First-principles data

SnGeSeTe (P21/m), -1% strain applied along the [010] axis by rVV10 (remark: without LO-TO splitting) -> ω_max(Γ) 189 cm^-1
Mo2Al (I4/mcm) by PET-MAD-S 1.6 (machine-learned potential) (remark: without LO-TO splitting) -> ω_max(Γ) 533 cm^-1
Cu2MoBr6 (R-3) by r²SCAN+rVV10 (remark: doubtful: the run may have ended in a false, metastable or unconverged electronic or spin state; without LO-TO splitting) -> ω_max(Γ) 231 cm^-1
B19 VPt, +1.5% strain applied along the [001] axis by DFT (r2SCAN) (remark: without LO-TO splitting) -> ω_max(Γ) 245 cm^-1
LaPdBi2 (P4/nmm) by DFT-PBEsol (remark: without LO-TO splitting) -> ω_max(Γ) 139 cm^-1
YSeF (P63mc), on the lattice of BiSeF by DFT-PBEsol (remark: without LO-TO splitting) -> ω_max(Γ) 279 cm^-1
Ti3ZnN2 (P63/mmc) by PET-MAD-S 1.6 (machine-learned potential) (remark: without LO-TO splitting) -> ω_max(Γ) 574 cm^-1
Nb2PtAl3 (Cmmm) by hybrid DFT (HSE06) (remark: without LO-TO splitting) -> ω_max(Γ) 344 cm^-1
HfPt3S8 (P-3m1), (0001) plane strained biaxially by +3%, remaining dimensions unchanged by r²SCAN+D3(BJ) (remark: without LO-TO splitting) -> ω_max(Γ) 333 cm^-1
MgCd2Zn5S8 (P3m1) by PET-OMat-S+D3(BJ) (machine-learned potential) (remark: without LO-TO splitting) -> ω_max(Γ) 394 cm^-1
Hf2TiS6 (P-3m1) by rVV10 (remark: without LO-TO splitting) -> ω_max(Γ) 329 cm^-1
TaWNbRu (F-43m) by DFT (LDA) (remark: without LO-TO splitting) -> ω_max(Γ) 247 cm^-1